Ba₂Cu₂In in Immm by DFT-r2SCAN -> density 6.080 g cm⁻³, cell length a 4.677 Å, b 6.038 Å, mean Cu-site bond distance (CN = 10) 3.210 Å
Ti₆N₂O in P3̄1m by r2SCAN+rVV10 -> enthalpy of formation -1.7 eV/atom